NbRuB (space group P-62m, hexagonal) (uniaxial strain ∥ [11-20]: +3%, transverse dimensions constant) was studied in DFT-PBE, where its mean nearest-neighbor separation equals 2.374 Å, its smallest first-neighbour distance of ruthenium equals 2.237 Å and its longest center-to-vertex distance in the Ru coordination polyhedron equals 2.833 Å.

CrMn5GaGe (space group Amm2, orthorhombic) (shear strain of +5.4% between the [001] and [010] directions) was studied in DFT-PBEsol (remark: doubtful), where its mean nearest-neighbor separation equals 2.408 Å, its smallest first-neighbour distance of manganese equals 2.349 Å and its longest center-to-vertex distance in the Mn coordination polyhedron equals 2.702 Å.

CuSn3O4 (space group P4mm, tetragonal) ((001) biaxial strain, ε∥ = +1.6%, ε⊥ = 0) was studied in r2SCAN+D3(BJ), where its mean nearest-neighbor separation equals 2.133 Å, its smallest first-neighbour distance of tin equals 2.223 Å and its longest center-to-vertex distance in the Sn coordination polyhedron equals 2.248 Å.

Within DFT-PBEsol, SiGe (space group P21/m) (+2% biaxial strain in the (001) plane, other dimensions held) is found to have a mean nearest-neighbor separation of 2.398 Å, a smallest first-neighbour distance of silicon of 2.371 Å and a longest center-to-vertex distance in the Si coordination polyhedron of 2.440 Å.

ZrHfO4 (space group Pnc2) (on the lattice of ZrTiO4) was studied in DFT-PBEsol, where its mean nearest-neighbor separation equals 2.004 Å and its average nearest-neighbor distance at the 4-coordinate Hf site equals 2.007 Å.

MnP-type chromium(III) phosphide (space group Pnma, orthorhombic) ((001) biaxial strain, ε∥ = +1.5%, ε⊥ = 0) was studied in DFT-PBEsol, where its mean nearest-neighbor separation equals 2.301 Å, its smallest first-neighbour distance of phosphorus equals 2.301 Å and its longest center-to-vertex distance in the P coordination polyhedron equals 2.611 Å.

Within DFT-PBEsol, a 2D sheet of Mn2AsPSe6 is found to have a mean nearest-neighbor separation of 2.381 Å, a thickness d from the bottommost to the topmost atom of 3.260 Å, a unit cell dimension a of 6.332 Å and a first-shell ⟨d⟩ at the Se site of 2.437 Å.

BaSrZr2S6 (space group P-6m2, hexagonal) (at the lattice parameters of BaSrTi2S6) was studied in DFT-PBE, where its mean nearest-neighbor separation equals 2.690 Å and its average nearest-neighbor distance at the 6-coordinate Zr site equals 2.524 Å.

Within DFT-PBE, GaAlO3 (space group R32, rhombohedral) (at the lattice parameters of InAlO3) is found to have a mean nearest-neighbor separation of 2.019 Å and an average nearest-neighbor distance at the 6-coordinate Ga site of 2.124 Å.

Within DFT-PBEsol, Fe2AuGa (space group P4/mmm, tetragonal) (at the lattice parameters of Re2AuGa) is found to have a mean nearest-neighbor separation of 2.642 Å and an average nearest-neighbor distance at the 13-coordinate Fe site of 2.810 Å.

La2CdSiO6 (space group P4/mmm, tetragonal) (at the lattice parameters of La2NiSiO6) was studied in DFT-PBEsol, where its mean nearest-neighbor separation equals 1.960 Å and its average nearest-neighbor distance at the 4-coordinate Cd site equals 1.868 Å.

Within DFT-PBEsol, PtNiGe2 (space group Pmn21, orthorhombic) (uniaxial strain ∥ [010]: -3%, transverse dimensions constant) is found to have a mean nearest-neighbor separation of 2.398 Å, a smallest first-neighbour distance of platinum of 2.385 Å and a longest center-to-vertex distance in the Pt coordination polyhedron of 2.875 Å.